Formula & Space group & Functional & R(450 nm) [%] & R(550 nm) [%] & R(633 nm) [%] & R(650 nm) [%] \\
\hline
Sr$_2$YZn$_6$ & P6/mmm & DFT-r2SCAN & 52 & 67 & 71 & 71 \\
Sc3CoRh2 & P4/mmm & DFT-r2SCAN & 39 & 39 & 50 & 52 \\
Ca$_2$Zn$_4$AlSi$_3$ & P$\bar{4}$m2 & DFT-r2SCAN & 58 & 50 & 46 & 46 \\
SmFeSi & P4/nmm & DFT-r2SCAN & 42 & 43 & 48 & 48 \\
HfNb$_5$C$_4$ & C2/m & DFT-r2SCAN & 45 & 50 & 52 & 52 \\
MgPt$_3$Ga$_3$ & R$\bar{3}$ & DFT-r2SCAN & 56 & 56 & 57 & 56 \\
ordered LaIn$_{0.5}$Ga$_2$Al$_{1.5}$ & P$\bar{4}$m2 & DFT-r2SCAN & 63 & 62 & 62 & 62 \\
Mg$_2$Rh$_4$GaSi & P4/mmm & DFT-r2SCAN & 50 & 49 & 52 & 52 \\